Computed values

When the [Bi(C3H4N2)(OH)(H2O)4]2+ cation in aqueous media (pentagonal pyramidal, singlet, ligand bound by 1 ring N, protonated at ring N; ligand, in any protonation state: pyrazole) is calculated with B3LYP-D4/C-PCM with no outer waters, the Bi–N(ring) bond length is 2.412 Å, the Bi–OH distance is 2.116 Å, the length of the shortest Bi–OH₂ bond is 2.518 Å and the longest Bi–O(H2O) bond is 2.589 Å.